Simulation summary

solid Lu(C5H5)3, molecular crystal, space group P212121, 4 formula units per primitive cell, hypothetical packing copied from the Yb analogue | r2SCAN-D4//rev-vdW-DF2 (remark: the same calculation in rev-vdW-DF2 missed its lab check on differences between like compounds; melting and decomposition are ignored; this method overstates metal-organics' vapor pressures, on average over tenfold) | vapour pressure at 25 °C expressed as log₁₀(p/Pa): -2.1 | vapour pressure at 125 °C expressed as log₁₀(p/Pa): 2.3 | vapour pressure at 175 °C expressed as log₁₀(p/Pa): 3.8 | vapour pressure at 225 °C expressed as log₁₀(p/Pa): 4.9 | sublimation temperature at 1 Torr vapor pressure: 392 K
solid C8H18Si2 (SMILES C[Si](C)(C)C#C[Si](C)(C)C), molecular solid, P21/c, 2 f.u. per primitive cell | rev-vdW-DF2 (remark: this method missed its lab check on differences between like compounds; melting and decomposition are ignored; a very soft mode may overstate the entropy and pressure; this functional's sublimation energies depend on the pseudopotentials) | vapour pressure at -25 °C expressed as log₁₀(p/Pa): -0.2 | vapour pressure at 25 °C expressed as log₁₀(p/Pa): 2.6 | vapour pressure at 75 °C expressed as log₁₀(p/Pa): 4.5 | sublimation temperature at 1 Torr vapor pressure: 289 K